LaPdIn4Ga2 in P4/mmm, Mg substituting for In, 1 in 16; DFT-r2SCAN; lattice constant a: 4.569 Å; lattice constant c: 8.674 Å; mean distance from the doped site to its 9 nearest neighbours: 2.964 Å; change in volume per atom: -0.560 %